Simulation summary

| compound | theory | remark | result | expt. |
|---|---|---|---|---|
| VRh3(100)/Bi2TeO6(010) interface | r2SCAN+rVV10 | - | shortest distance across 1.73 Å; interface dipole -0.526 eV | - |
| HoTe(100)/BaTiF6(11-20) interface | r2SCAN+rVV10 | this method failed a lab check: work of separation | work of separation 0.734 J/m² | - |
| Ti3B4(001)/La4O4Se3(110) interface | r2SCAN+rVV10 | - | shortest distance across 1.84 Å; interface dipole -0.116 eV | - |
| rhombohedral InSe(0001)/Cs2P3(111) heterostructure | r2SCAN+rVV10 with HSE06 band edges | - | valence offset (film less substrate) -1.25 eV; conduction offset (film less substrate) -1.52 eV | - |
| Er3Si5/AlGaAs2(110) interface | r2SCAN with HSE06 band edges | this method failed a lab check: a barrier's change between two contacts on one III–V crystal; this method failed a lab check: a barrier's change between two nitrides or other such compounds on Si or Ge; 4f levels left out | electron barrier 1.26 eV; hole barrier 0.478 eV | - |
| wurtzite-derived Zn2PN3 | DFT (r2SCAN) | - | energy of formation -0.55 eV per atom | - |
| Li3As(10-10)/cubic GaN(110) interface | r2SCAN+rVV10 | - | work of separation 1.20 J/m²; shortest distance across 1.89 Å; interface dipole -1.51 eV | - |
| 4H-SiC with a GaTaO4 overlayer | r2SCAN with hybrid band edges | a learned potential made the glass | hole barrier 2.54 eV | - |
| P-6m2 WC(10-10) on P63/mmc Er(10-10) | r2SCAN+rVV10 | - | work of separation 3.93 J/m²; shortest distance across 2.43 Å; contact potential 1.88 eV | - |
| Cr/InP(100) interface | r2SCAN with HSE06 band edges | this method failed a lab check: a barrier's change between two contacts on one III–V crystal; this method failed a lab check: a barrier's change between two nitrides or other such compounds on Si or Ge | electron barrier 0.376 eV; hole barrier 0.960 eV | Cr on InP: Schottky barrier for electrons = 0.45 eV (single crystal, (110) face, n-type, clean UHV-cleaved surface, I-V) |
| ZrSi2(001)/Ca2Ge(001) | r2SCAN+rVV10 with HSE06 band edges | this method failed a lab check: a barrier's change between two metals on one substrate | electron barrier 0.495 eV; hole barrier 0.200 eV | - |
| MgAg(100)/Au(100) interface | r2SCAN+rVV10 | - | work of separation 2.60 J/m²; shortest distance across 2.61 Å; contact potential -1.73 eV | - |